Simulation summary

Q: What does PET-OMat-S (machine-learned potential) give for LiRhSe2 in #164 (remark: without LO-TO splitting)?
A: The top zone-centre optical mode is 279 cm-1.

Task: estimate the DFT-PBEsol result for NbTiN in #129 (remark: without LO-TO splitting).
Answer: top zone-centre optical mode 608 cm-1

Q: What does DFT-HSE06 give for TaAgAl in #107 (remark: without LO-TO splitting)?
A: The top zone-centre optical mode is 302 cm-1.

Q: What does DFT-PBEsol give for Mn5Ga in Cmmm (remark: without LO-TO splitting)?
A: The top zone-centre optical mode is 320 cm-1.

Task: estimate the DFT-r2SCAN result for TiNiGe in #62 (+1.5% (001) biaxial strain, out-of-plane dimension fixed) (remark: without LO-TO splitting).
Answer: top zone-centre optical mode 294 cm-1

Q: What does DFT-PBEsol give for Nb3Mo3PtAl in #146 (remark: without LO-TO splitting)?
A: The top zone-centre optical mode is 321 cm-1.

Q: What does HSEsol give for Cs2KAuF6 in Fm-3m (on the lattice of Cs2KCuF6) (remark: doubtful: the cells may be in different spin or electronic states, so their differences needn't come from the stated change; without LO-TO splitting)?
A: The top zone-centre optical mode is 546 cm-1.

Q: What does DFT-PBEsol give for Pd2PtCu in #123 (remark: without LO-TO splitting)?
A: The top zone-centre optical mode is 237 cm-1.